formula & space group & system & theory & energy relative to the unstrained cell [meV/atom] & shear stress [GPa] \\
\hline
Cd2SeTe & P3m1 & +3% shear strain between [0001] and [11-20] & PBEsol & 1.025 & 0.352 \\